Calculated properties

HSE06 ΔSCF on r²SCAN geometries run on amorphous In-Ga-Zn oxide (In:Ga:Zn = 1:3:6), O atom (of a hydroxyl; neighbours Zn at 2.02 Å (which has 4 O), Ga at 2.10 Å (5 O), Zn at 2.28 Å (3 O); H at 0.967 Å; 0.97 Å from the defect) at interstitial H (charge -1; as a hydroxyl; nearest metals Zn at 2.3 Å, Zn at 2.5 Å, Ga at 2.6 Å, Ga at 2.6 Å and Zn at 2.7 Å) (remark: a learned potential made the glass; it may ionize in a larger cell; metals trap two of the electrons, and in HSE06 such forms are almost never as stable as charge +1; without the cell's charged background, about 0.2 eV higher per unit of positive charge) finished: O 1s core-level binding energy shift relative to the O average in the defect-free film = 0.95 eV
r²SCAN ΔSCF run on amorphous gallium zinc oxide with an atomic Ga:Zn ratio of 1:1, O atom (neighbours Ga at 1.84 Å (which has 3 O), Ga at 1.87 Å (4 O), Zn at 2.09 Å (4 O); 2.07 Å from the defect) at an O vacancy holding one H (charge +1; as H on metal; the missing O was bonded to 2 Ga and 1 Zn; nearest metals Ga at 1.5 Å, Ga at 2.1 Å, Zn at 2.3 Å, Ga at 3.3 Å and Ga at 3.4 Å) (remark: not checked against measurements; a learned potential made the glass; without the cell's charged background, about 0.2 eV higher per unit of positive charge) finished: O 1s core-level binding energy shift relative to the O average in the defect-free film = 0.07 eV
PBEsol ΔSCF on HSE06 geometries run on amorphous ZrO2 on amorphous Al2O3, O atom (bonded to 3 Zr at 2.04 to 2.30 Å; 1.7 Å from the defect's centre; 5.6 Å into the amorphous ZrO2 from the interface) at an O vacancy (charge +2; 5.6 Å into the amorphous ZrO2 from the interface) in a stack (remark: atoms' shifts narrowly missed their lab check; one small model of the interface; includes a wider rearrangement of the stack) finished: O 1s chemical shift relative to the same atom in the absence of the defect = -0.25 eV, initial-state part of the defect-induced O 1s BE shift (same atom, with vs. without the defect) = -0.05 eV, final-state component of the O 1s CLS vs. the same atom in the defect-free cell = -0.20 eV
r²SCAN ΔSCF on HSE06 geometries run on a-HfO2/a-InGa3Zn2O8 stack, O atom (bonded to 1 H at 0.96 Å, 1 Ga at 1.85 Å and 1 In at 2.34 Å; bonded to the added H; 3.4 Å into the amorphous InGa3Zn2O8 from the interface) at C on O's site with added H (charge +7; 2.9 Å into the amorphous InGa3Zn2O8 from the interface) in a stack (remark: atoms' shifts narrowly missed their lab check; one small model of the interface; includes a wider rearrangement of the stack; an unsure alignment; atoms move off their sites) finished: O 1s binding energy shift relative to the average inside the defect-free amorphous InGa3Zn2O8 = 2.67 eV
PBEsol ΔSCF on r²SCAN+rVV10 geometries run on chlorinated rutile TiO2(110), with 2.6 terminal Cl and 2.6 bridging Cl per nm², O atom (bonded to H and C, and to Ti of the surface; donating an H bond to Cl) of intact adsorbed EtOH, adsorbed at an areal density of 0.87/nm² (remark: not checked against measurements) finished: O 1s XPS binding-energy shift relative to O bonded to H and C in gaseous ethanol = 0.21 eV
r²SCAN ΔSCF run on amorphous gallium zinc oxide with an atomic Ga:Zn ratio of 1:5, O atom (of a hydroxyl; neighbours Zn at 2.07 Å (which has 5 O), Zn at 2.07 Å (5 O), Zn at 2.11 Å (4 O); H at 0.969 Å; 0.97 Å from the defect) at interstitial H (charge -1; as a hydroxyl; nearest metals Zn at 2.4 Å, Zn at 2.5 Å, Zn at 2.6 Å, Zn at 2.6 Å and Zn at 2.8 Å) (remark: a learned potential made the glass; it may ionize in a larger cell; metals trap two of the electrons, and in HSE06 such forms are almost never as stable as charge +1; includes a lasting rearrangement of the glass; without the cell's charged background, about 0.2 eV higher per unit of positive charge) finished: O 1s core-level binding energy shift relative to the O average in the defect-free film = 1.08 eV
HSE06 ΔSCF on r²SCAN geometries run on In-Ga-Zn oxide (amorphous, 1:1:4 metal atomic ratio), O atom (neighbours Zn at 1.92 Å (which has 4 O), Zn at 1.97 Å (4 O), Zn at 2.03 Å (3 O), Zn at 2.04 Å (4 O); 3.44 Å from the defect) at an O vacancy (charge 0; the missing O was bonded to 4 Zn; nearest metals Zn at 1.6 Å, Zn at 1.9 Å, Zn at 1.9 Å, Zn at 3.0 Å and In at 3.6 Å) (remark: not checked against measurements; a learned potential made the glass) finished: O 1s core-level binding energy shift relative to the O average in the defect-free film = 0.17 eV
LAK ΔSCF on r²SCAN geometries run on amorphous gallium zinc oxide with an atomic Ga:Zn ratio of 2:1, O atom (neighbours Ga at 1.83 Å (which has 4 O), Ga at 1.88 Å (4 O), Zn at 2.06 Å (4 O); 2.06 Å from the defect) at an O vacancy (charge +2; the missing O was bonded to 3 Ga; nearest metals Ga at 2.1 Å, Ga at 2.1 Å, Ga at 2.6 Å, Ga at 2.8 Å and Zn at 2.9 Å) (remark: not checked against measurements; a learned potential made the glass; without the cell's charged background, about 0.2 eV higher per unit of positive charge) finished: O 1s core-level binding energy shift relative to the O average in the defect-free film = 0.38 eV
r²SCAN ΔSCF on r²SCAN+rVV10 geometries run on bare monoclinic HfO2(001), O atom (bonded to C; 3.7 Å above the adsorbate-free surface's top heavy atom) of intact adsorbed Mo(CO)6, coverage 0.95 per nm² (remark: not checked against measurements; the surface is metastable, as it has a lower form; a bond of the surface opens) finished: core-level O 1s binding-energy shift relative to O bonded to C in gaseous hexacarbonylmolybdenum = -0.89 eV, initial-state part of the O 1s shift (relative to O bonded to C in gaseous hexacarbonylmolybdenum) = -0.04 eV, final-state (screening) part of the O 1s shift (relative to O bonded to C in gaseous hexacarbonylmolybdenum) = -0.85 eV
r²SCAN ΔSCF run on magnesium oxide, Li_Mg-H_i, charge 0, atom: O with 1 H at 0.98 Å, 5 Mg at 2.14 to 2.24 Å and 1 Li at 2.48 Å, 1.0 Å from the defect (remark: such values missed their lab check) finished: binding-energy shift of the O 1s photoemission peak from its position in the defect-free material = 2.59 eV, initial-state component of the oxygen 1s XPS chemical shift, referenced to the defect-free host = 2.19 eV, final-state relaxation contribution to the O 1s BE shift from the perfect-lattice value = 0.40 eV
HSE06 ΔSCF on r²SCAN+rVV10 geometries run on hydroxylated hexagonal La2O3(0001) surface at a coverage of 10.0 OH nm⁻², O atom (in C2H3O2; bonded to C, and to La of the surface; accepting an H bond from O; one of 2 alike) of reacted acetic acid (split into C2H3O2 (on La) and H (on O)), adsorbed at an areal density of 0.83/nm² (remark: not checked against measurements; one of several forms of this termination; the surface is metastable, as it has a lower form; other products may be lower; a little less sure, as it converged slowly) finished: O 1s XPS chemical shift referenced to the O atom bonded to C in the free AcOH molecule = -2.88 eV
r²SCAN ΔSCF on HSE06 geometries run on Al2O3/4H-SiC(0001) stack, O atom (bonded to 1 Si at 1.67 Å and 1 Al at 1.77 Å with an angle of 127°; 2.3 Å from the defect's centre; 0.9 Å into the amorphous Al2O3 from the interface at the Si face (0001) of 4H-SiC) at an O vacancy (charge +2; 2.9 Å into the amorphous Al2O3 from the interface at the Si face (0001) of 4H-SiC) in a stack (remark: atoms' shifts narrowly missed their lab check; one small model of the interface; includes a wider rearrangement of the stack; atoms move off their sites) finished: O 1s binding energy shift relative to the average inside the defect-free amorphous Al2O3 = -0.51 eV